DFT results

YScCu2O4 (space group C2/m) by GGA-PBEsol (remark: doubtful: it relaxed to a cell whose proportions differ from the given one's by over 8%) → volume 13.8 Å³/atom
Y3PtGa3Sn2 (space group P-62m) by optB88-vdW → density of states within about 0.2 eV of the Fermi level 0.456 states/eV per atom
PdNb₂ (space group #129), Cu(Pd) defect, 1 out of 8 by PET-OMAD-S (machine-learned potential) → substitution energy 0.67 eV
RhIrMg₄Ge₂(11-20) (space group #187), 4.3 Å slab by r²SCAN → work function 3.83 eV
ZrHfGe₂As₂ (space group #99), V(As)⁰ defect (9-fold site), periodic cell with 24 atoms by HSE → density of states within about 0.4 eV of the Fermi level 0.309 states/eV per atom
Ba4Au5Ge3 (space group Cm), neutral Au vacancy (next to 3 Ge), 36-atom cell by r²SCAN → mean outward shift of the defect site's first shell of neighbours 0.181 Å, largest shift of a host atom 0.204 Å
ZrPo (space group P63/mmc), (10-10) surface, 9.8 Å film by BLYP → density of states within about 0.2 eV of the Fermi level 0.839 states/eV per atom
La2PtNi4Sb3 (space group C222), Sn substituting for Sb (5-fold site), 1 in 9 by r²SCAN+rVV10 → substitution energy 0.60 eV